Computed values

At the r2SCAN level, a freestanding 1.76-nm-thick (111)-oriented thin film of cubic Rh [Fm-3m] (slab of 8 atomic layers, ordered N adlayer (8 atoms/nm²) on the top surface) (remark: not checked against measurements; magnetic here, unlike the bulk, perhaps spuriously; the adsorbed layer is unstable against desorbing as molecules; for the clean film: the relaxation wasn't fully converged) shows an E_ads per N atom (vs. ½ N2, negative = exothermic, ZPE excluded) of 0.03 eV.
At the r2SCAN level, a freestanding 1.21-nm-thick (110)-oriented thin film of cubic NiAl [Pm-3m] (slab of 6 atomic layers, ordered N adlayer (8.6 atoms/nm²) on the top surface) (remark: not checked against measurements; the adsorbed layer is unstable against desorbing as molecules) shows an E_ads per N atom (vs. ½ N2, negative = exothermic, ZPE excluded) of 0.35 eV.
At the PBEsol on rescaled r²SCAN geometries level, a freestanding 1.11-nm-thick (111)-oriented thin film of cubic Ir [Fm-3m] (slab of 5 atomic layers, ordered N adlayer (7.8 atoms/nm²) on the top surface) (remark: not checked against measurements) shows an E_ads per N atom (vs. ½ N2, negative = exothermic, ZPE excluded) of 0.00 eV.